Q: What does LDA give for GeSi6C [Pmm2, #25]?
A: The electronic density of states near the Fermi level (within about 0.4 eV) is 0.073 states/eV per atom.

Task: estimate the HSE06 result for Zn substituting for Cu (site 4 of 5) in Pt6Cu5 [P1] (1 in 15).
Answer: electronic density of states near the Fermi level (within about 0.4 eV) 0.432 states/eV per atom

Task: estimate the PBEsol result for HfZrPt2Pd4 [P4/mmm, #123].
Answer: electronic density of states near the Fermi level (within about 0.4 eV) 0.425 states/eV per atom and alloy formation enthalpy from the P4/mmm parent compounds HfPtPd2 and ZrPtPd2 1.108 meV per atom

Q: What does MS-PBEl give for a phosphorus dopant on a nitrogen site (site 5 of 7) in Hf3Zr3TiN7 [I4mm, #107] (14.3% P doping)?
A: The electronic density of states near the Fermi level (within about 0.4 eV) is 0.344 states/eV per atom.